Simulation summary

At the r2SCAN meta-GGA level, I1 Li2 Na3 O6 [C2/m] shows a n(I 5p) per atom summed over filled states of 1.4, an iodine 5p band centre (filled states only, valence band top at zero) of -5.51 eV, a n(O 2p) per atom summed over filled states of 5.1 and an oxygen 2p band centre (filled states only, valence band top at zero) of -1.83 eV.